Calculated properties

At the DFT-PBEsol level, Fe7Ni (space group No. 229) shows a ρ(300 K) of 8.5 micro-ohm cm.
According to PBEsol + spin-orbit coupling, Nb3AsTe3 (space group No. 176) has a ρ(300 K) of 95.0 micro-ohm cm.
According to PBEsol + spin-orbit coupling, ordered W0.75Mo0.25 (space group No. 10) has a ρ(300 K) of 5.8 micro-ohm cm.
At the DFT-PBEsol level, Ba4Nb14O23 (space group No. 65) shows a ρ(300 K) of 71.0 micro-ohm cm.